underdense amorphous InGaZnO4 of density 4.75 g/cm³, O atom (of a hydroxyl; neighbours Ga at 1.94 Å (which has 4 O), Zn at 2.19 Å (4 O), Zn at 2.21 Å (4 O); H at 0.989 Å; 0.99 Å from the defect) at interstitial H (charge +1; as a hydroxyl; nearest metals Ga at 2.4 Å, Ga at 2.6 Å, Zn at 2.7 Å, Zn at 2.9 Å and In at 3.2 Å) | HSE06 ΔSCF on r²SCAN geometries (remark: a learned potential made the glass; without the cell's charged background, about 0.2 eV higher per unit of positive charge) | core-level O 1s binding-energy shift (relative to its element's mean in the defect-free film) 1.70 eV